DFT results

compound & space group & method & resistivity at 300 K of a square wire 8 nm wide in r2SCAN [μΩ cm] \\
\hline
ZrGeSi & Cmcm & r²SCAN & 42.4 \\
molybdenum nickel boride (MoNiB$_{2}$) & Amm2 & r²SCAN & 33.3 \\
radium palladium phosphide (RaPd$_{2}$P$_{2}$) & P4/mmm & r²SCAN & 27.8 \\
cubic antiperovskite La$_{3}$AlN & - & r²SCAN & 59.1 \\
intermetallic LuPd$_{2}$Pt & P4/mmm & r²SCAN & 15.3 \\
intermetallic Pt$_{4}$Be$_{3}$ & I4/mmm & r²SCAN & 17.2 \\
titanium beryllium silicide (TiBeSi) & P6$_{3}$/mmc & r²SCAN & 29.0 \\
intermetallic Li$_{2}$LaPd$_{2}$ & I4/mmm & r²SCAN & 28.9 \\
NiAs-type TiSb & P63/mmc & r²SCAN & 24.9 \\
Li3Ca4RhN4 & Cmmm & r²SCAN & 5.4 \\
LiBaAuSbAs & P4/nmm & r²SCAN & 52.7 \\
HoCuAl2 & Cmcm & r²SCAN & 42.5 \\
niobium molybdenum nitride (NbMoN) & P4/nmm & r²SCAN & 24.3 \\
calcium yttrium nickel hydride (CaYNiH$_{5}$) & I4mm & r²SCAN & 19.6 \\
BaZn2Si2 & I4/mmm & r²SCAN & 53.0 \\
barium rhodium hydride (Ba$_{2}$RhH$_{4}$) & I4/mmm & r²SCAN & 35.3 \\